First-principles data

PdPt₆Cu₅ (space group P2/m)
functional: r²SCAN
interband ε2 (0.5 eV): 122
interband ε2 (0.75 eV): 60
interband ε2 (1 eV): 42
interband ε2 (1.25 eV): 34
interband ε2 (1.5 eV): 28
interband ε2 (2 eV): 18

CaSn₂F₁₁ (space group Ibam)
functional: r²SCAN
field gradient Vzz (Ca): 0.43 ×10²¹ V/m²
field gradient's asymmetry (Ca): 0.47
quadrupole coupling size (Ca): 0.427 MHz
highest NQR line (Ca): 0.089 MHz
field gradient Vzz (Sn): 18.8 ×10²¹ V/m²
field gradient's asymmetry (Sn): 0.16

K₂SrInCl₅ (space group Cmc2₁)
functional: r²SCAN+rVV10
quadrupole coupling size (In): 97.8 MHz
highest NQR line (In): 15.3 MHz

La₂ZnRuO₆ (space group P2₁/m)
functional: r²SCAN
electron mass (at 5° from c): 9.0 m_e
electron mass (along b): 9.3 m_e
electron mass (at 5° from the normal to the bc plane): 16 m_e